Calculated properties

Q: What does r2SCAN+rVV10 give for substitutional Zr on the Nb site (ZrNb) in hexagonal Nb2Cu3Al (P63/mmc, no. 194) (1-in-12 replacement)?
A: The N(E) within ~0.4 eV of EF is 0.739 states/eV per atom, the spin polarization ratio near the Fermi energy is -38.59 %, the total spin magnetic moment of the cell is 11.19 μ_B and the largest on-site spin moment is 0.825 μ_B.

Q: What does PBEsol give for a neutral Sb vacancy defect (VSb) (site 3 of 3) in monoclinic ordered InAs0.25Sb0.75 (Pm, no. 6) (32-atom supercell, referenced to the pure elements) (remark: doubtful)?
A: The energy of formation is 1.79 eV.

Q: What does PBEsol give for a neutral As vacancy in B3P2As (P3m1) (24-atom cell) (remark: doubtful: the moment doesn't fit the electron count, so bands are partly filled on this k-mesh)?
A: The total spin magnetic moment of the cell is 0.625 μ_B and the largest on-site spin moment is 0.065 μ_B.

Task: estimate the PBEsol result for tetragonal Ti2WRu (P4/mmm, no. 123).
Answer: Debye temperature from elastic constants 400.8 K

Task: estimate the PBEsol result for trigonal Cs2PbF6 (P-3m1, no. 164).
Answer: V/N 19.8 Å³ per atom

Q: What does PBEsol give for substitutional Mg on the Ge site (MgGe) in cubic MnCo2Ge (Fm-3m, no. 225) (1-in-8 replacement)?
A: The lattice constant a is 5.659 Å, the average nearest-neighbor distance at the 8-coordinate dopant site is 2.507 Å and the relative variation of the volume per atom is 0.304 %.

Task: estimate the HSEsol result for a neutral Au-on-Co antisite defect (AuCo) in tetragonal Hf5Co2Au (I4/mcm, no. 140) (32-atom simulation cell).
Answer: N(E) within ~0.4 eV of EF 0.642 states/eV per atom

Q: What does r2SCAN give for substitutional Sb on the Ge site (SbGe) (next to 4 Sn) in tetragonal SnGe2 (I-4m2, no. 119) (1-in-20 replacement)?
A: The N(E) within ~0.4 eV of EF is 0.155 states/eV per atom.

Q: What does r2SCAN give for neutral H in an interstitial position (H_i) in trigonal Zr2N (P-3m1, no. 164) (27-atom simulation cell)?
A: The greatest distance moved by any host atom is 0.024 Å.

Task: estimate the HISS result for the (100) surface of FePd2Ni6 (C2/m) (10.2 Å film) (remark: doubtful: the run may have ended in a false, metastable or unconverged electronic or spin state).
Answer: N(E) within ~0.2 eV of EF 0.192 states/eV per atom, spin polarization ratio near the Fermi energy 6.49 % and largest on-site spin moment 3.398 μ_B

Task: estimate the PBEsol result for tetragonal Cs2MgCdSb2 (P-4m2, no. 115).
Answer: bulk modulus B0 19 GPa

Q: What does PBEsol give for the (11-20) facet of hexagonal EuPdP (P63/mmc, no. 194) (slab thickness = 6.2 Å)?
A: The work function φ is 3.88 eV.

Q: What does LDA give for tetragonal Ti6MoW3Rh2 (I4mm, no. 107) (remark: doubtful: it includes the strain energy of another functional's geometry)?
A: The ΔHf is -0.31 eV atom⁻¹.

Task: estimate the HSE06+D3 result for a sheet of TiSn2S6 (P-31m) (2 layers).
Answer: calculated lowest direct bandgap 1.545 eV

Task: estimate the HSE06 result for substitutional Li on the Ti site (LiTi) in tetragonal SrTiO3 (1-in-8 replacement).
Answer: ΔE_sub 12.40 eV

Task: estimate the HSE06 result for substitutional Ba on the Rb site (BaRb) in orthorhombic Rb2PdSe2 (Immm, no. 71) (1-in-16 replacement).
Answer: calculated largest spacing between adjacent energy levels near the Fermi level 1.570 eV and calculated gap between the highest occupied and lowest unoccupied levels 0.000 eV

Task: estimate the r2SCAN result for a neutral Pt vacancy defect (VPt) in tetragonal ordered PtS0.5Se0.5 (P-4m2, no. 115) (32-atom supercell, referenced to the pure elements).
Answer: energy of formation 1.92 eV

Task: estimate the PBEsol result for the (10-10) facet of hexagonal NdPtIn (P-62m, no. 189) (slab thickness = 6.5 Å).
Answer: surface energy σ 1.23 J/m2

Q: What does WC give for substitutional Bi on the Zn site (BiZn) (site 2 of 2) in orthorhombic ordered Mg0.625Zn0.375Se (Cmm2, no. 35) (1-in-6 replacement)?
A: The total spin magnetic moment of the cell is 1 μ_B and the largest on-site spin moment is 0.534 μ_B.

Q: What does r2SCAN give for a neutral Ba vacancy defect (VBa) in tetragonal Ba2Au3InGa4 (P-4m2, no. 115) (30-atom simulation cell)?
A: The average outward breathing displacement of the defect's nearest neighbours is -0.056 Å and the greatest distance moved by any host atom is 0.172 Å.

Q: What does MS-B86bl give for a sheet of H3OBr (remark: doubtful)?
A: The ionization potential is 7.69 eV.

Q: What does r2SCAN-L give for the (10-11) facet of trigonal Fr2BiF6 (P-3m1, no. 164) (slab thickness = 7.6 Å) (remark: doubtful: the average over energy may be far from the value at the Fermi level itself, and can even change the other way)?
A: The N(E) within ~0.2 eV of EF is 0.576 states/eV per atom.

Task: estimate the r2SCAN result for substitutional Cu on the vanadium site (Cu_V) in shcherbinaite (V2O5) (1-in-8 replacement).
Answer: lattice constant a 3.545 Å, b-axis lattice constant 11.45 Å, lattice parameter c 4.417 Å, average nearest-neighbor distance at the 5-coordinate dopant site 1.860 Å and relative variation of the volume per atom 0.563 %

Task: estimate the r2SCAN result for monoclinic Sn6SSe5 (C2/m, no. 12).
Answer: separation of the closest pair of atoms 2.925 Å

Task: estimate the PET-MAD-S 1.6 (machine-learned potential) result for the (001) surface of NbSi (P213) (7.5 Å film).
Answer: surface energy σ 2.06 J/m2

Q: What does vdW-DF-C09 give for the (11-20) facet of rhombohedral RbLi2InCl6 (R-3, no. 148) (slab thickness = 6.4 Å)?
A: The ionization potential is 7.01 eV.

Task: estimate the LDA result for a two-dimensional crystal of orthorhombic GaAlSe3 (Cmc21, no. 36) (3L).
Answer: electron affinity χ 4.40 eV

Q: What does r2SCAN+rVV10+SOC give for Sc2BiS (R-3m)?
A: The N(E) within ~0.4 eV of EF is 0.511 states/eV per atom.

Q: What does PET-OMat-S (machine-learned potential) give for substitutional Zn on the Al site (ZnAl) (next to 6 Al, 3 Cu and 3 Ti) in trigonal Ti2CuAl (P3m1, no. 156) (1-in-8 replacement)?
A: The ΔE_sub is 0.43 eV.

Task: estimate the PET-OMAD-S (machine-learned potential) result for tetragonal ordered InAs0.5Sb0.5 (I-42d, no. 122).
Answer: elastic stiffness c44 29.95 GPa, νH 0.297, HV (empirical estimate) 3.307 GPa, polycrystalline longitudinal sound velocity 3.661 km s⁻¹, S-wave velocity of the polycrystalline material 1.967 km s⁻¹ and Debye temperature from elastic constants 207.6 K

Task: estimate the N12-SX result for substitutional Ge on the Zn site (GeZn) (site 2 of 8) in trigonal ZnS (P3m1, no. 156) (12.5% Ge doping) (remark: doubtful: the cells may differ in a second way, such as a distortion that only some of them made, so their differences needn't come from the stated change).
Answer: calculated largest spacing between adjacent energy levels near the Fermi level 2.354 eV and calculated gap between the highest occupied and lowest unoccupied levels 2.354 eV
In experiments on undoped ZnS (phase not stated), the band gap is 3.8 eV (direct).

Task: estimate the HSE06 result for the (10-10) surface of Sc3RhAl3Si2 (P-62m) (22.8 Å film).
Answer: work function φ 3.46 eV